ordered Cs$_{2}$Rb$_{0.5}$K$_{0.5}$As (P$\bar{6}$2m) | HSE06 | volume 46.0 Å³ per atom
MoCu$_{3}$S$_{4}$ (P$\bar{4}$3m) | GGA-PBEsol | volume 19.3 Å³ per atom
Mo$_{6}$Co$_{7}$ mu phase | optB88-vdW (remark: doubtful: it includes the strain energy of another functional's geometry) | formation energy -0.04 eV per atom
SnPt$_{3}$S$_{8}$ (C2/m), on the lattice of SnPt3Se8 | HSE06 | calculated smallest direct gap 1.939 eV
FeCoNi$_{2}$B$_{4}$ (Pm), +1.5% uniaxial strain along [100] | r²SCAN | volume 7.8 Å³ per atom
NiZn2In (P63/mmc) | vdW-DF-cx | calculated band gap 0.00 eV
InTeO3H (P-1) | r²SCAN | calculated smallest direct gap 2.305 eV
Zr$_{2}$TiAg$_{3}$ (P4/mmm) | PBEsol+DMFT | largest lasting moment of a d shell in the paramagnet 0.607 μB | largest instantaneous moment of a d shell 1.758 μB | mass enhancement of the quasiparticles 1.273
Sn$_{3}$PbO$_{8}$ (Pm), +2% biaxial strain in the (001) plane | CAM-B3LYP | onset of strong absorption (10 per μm) 5.486 eV | reflectance at 589 nm 10.09 % | refractive index at 589 nm 1.931 | extinction coefficient at 589 nm 0.000 | refractive index at 193 nm 2.269 | extinction coefficient at 193 nm 0.450
InSbSe$_{2}$ (P4/mmm) | r²SCAN | formation energy -0.29 eV per atom
Ir$_{3}$CuZn$_{4}$ (Cmcm) | LDA (remark: doubtful: it includes the strain energy of another functional's geometry) | formation energy -0.21 eV per atom
ordered Ca$_{3}$Sn$_{0.5}$Si$_{0.5}$O (P4/mmm) | HSE06 | calculated band gap 0.44 eV
WRe3P6Sb2 (Cm) | WC | calculated band gap 0.00 eV
FeTi$_{2}$Ge$_{2}$ (P4/mbm) | GAM (remark: doubtful: it relaxed to a cell whose proportions differ from the given one's by over 8%) | net magnetic moment 0.45 μB per atom
UCoGa$_{5}$ (P4/mmm), +0.5% biaxial strain in the (001) plane | PET-MAD-S 1.6 (machine-learned potential) | energy relative to the unstrained cell 0.504 meV/atom | mean in-plane stress, positive in tension 0.960 GPa
Ca$_{4}$GeTe$_{2}$S$_{3}$ (C2), -1.6% uniaxial strain along [100] | r²SCAN | calculated smallest direct gap 2.209 eV